First-principles data

HSE06 gives lanthanum–scandium co-doped tetragonal Hf₀.₅Zr₀.₅O₂ (P42/nmc), on 3.12% and 3.12% of cation sites respectively, with 1.56% of O sites vacant as compensation (cell and ions relaxed to zero stress, single Hf₁₅Zr₁₅LaScO₆₃ SQS cell) (remark: the same calculation in r2SCAN+rVV10 missed its lab check; the tetragonal cell is distorted, and is tetragonal only on average) an ε_r^S (static, mean) of 31.6, a smallest principal component of the clamped static dielectric tensor of 19.7, a middle principal static relative permittivity at fixed strain of 34.8 and a largest principal static relative permittivity ε^S of 40.4. LDA predicts that TiO₂:Te (rutile, 1 Te_Ti in 8 f.u.) (stress-free, space group C2/m, the ideal rutile cell's axes a ≤ b, single domain at 0 K and fixed strain) (remark: the same calculation in r2SCAN+rVV10 missed its lab check; functionals disagree over twofold along one direction; functionals disagree on whether it's polar; the gap is narrow, which makes responses unsure; undoped rutile TiO2 comes out much too soft) has a mean static dielectric constant ε_0 of 264, a static dielectric constant along a of 226, a static ε_r along b of 226 and a static permittivity ε_c of 340.